Computed values

ordered Si0.5Ge0.375Sn0.125 in P3m1 by MACE-MPA-0 (machine-learned potential) => formation energy 0.07 eV per atom
SnPb4SeTe4 in C2/m by PET-OMat-S (machine-learned potential) => formation energy -0.42 eV per atom
Cs2PbCl3I in I4mm by PBEsol => formation energy -1.61 eV per atom
BaPbHfZrO6 in Cm by MS-B86bl => formation energy -2.83 eV per atom
La2Ti2O7 in C2/m by r2SCAN => formation energy -3.60 eV per atom
LaPbO2Cl in I4mm by SevenNet-l3i5 (machine-learned potential) => formation energy -2.35 eV per atom
Ta4Mo in I4/m by HSE06 (remark: doubtful: it includes the strain energy of another functional's geometry) => formation energy -0.12 eV per atom
TaMoAu2 in Pmmm by r2SCAN => formation energy 0.12 eV per atom
Ca4NPSe in Cmcm by PBEsol => formation energy -1.36 eV per atom
ScZr2Si in I-4m2 by vdW-DF (remark: doubtful: it includes the strain energy of another functional's geometry) => formation energy -0.28 eV per atom
MgPd2Cu in Fm-3m by RPA@r2SCAN => formation energy -0.51 eV per atom
LaAgZn2 in R3m by PBEsol => formation energy -0.22 eV per atom
InAlWO6 in P-31c by LDA (remark: doubtful: it includes the strain energy of another functional's geometry) => formation energy -2.62 eV per atom
AlNbO4 in Pnc2 by RPA@r2SCAN => formation energy -3.00 eV per atom
ordered Ga0.5Al1.5NSb in P3m1 by LDA (remark: doubtful: it includes the strain energy of another functional's geometry) => formation energy -0.35 eV per atom
Bi4O4TeS in Cmmm by PBEsol (remark: doubtful: it relaxed to a cell whose proportions differ from the given one's by over 8%) => formation energy -0.97 eV per atom